orthorhombic ZnInO(PO4) (#19) by r²SCAN+rVV10 => volume per atom 12 Å³/atom
orthorhombic Li2Cu2SiTe4 (#62) by DFT (r2SCAN) => density 5.11 g cm⁻³, cohesive energy 3.16 eV/atom